At the r²SCAN level, CsRb2InBr3Cl (space group Pm) shows a shortest distance from Cl to its first shell of neighbours of 3.241 Å and a longest distance from Cl to its first shell of neighbours of 3.553 Å.